Simulation summary

Compound & Symmetry & Case & Theory & Result \\
\hline
TaTiVWS$_{8}$ & P2/m, no. 10 & - & r2SCAN+D3(BJ) & density of states within about 0.4 eV of the Fermi level 0.450 states/eV per atom; spin polarisation near the Fermi level 26.45 %; largest spin moment on one atom 1.565 μB \\
Ta$_{2}$TiMo$_{9}$ & Immm, no. 71 & on the lattice of Hf2TiMo9 & HSE06 & density of states within about 0.4 eV of the Fermi level 0.453 states/eV per atom \\
FePd$_{3}$Ni$_{12}$ & P4/mmm, no. 123 & - & r²SCAN & density of states within about 0.4 eV of the Fermi level 1.010 states/eV per atom; spin polarisation near the Fermi level -72.82 %; largest spin moment on one atom 3.102 μB \\
Sc6TaO12 & R-3 & - & r²SCAN & density of states within about 0.4 eV of the Fermi level 0.574 states/eV per atom \\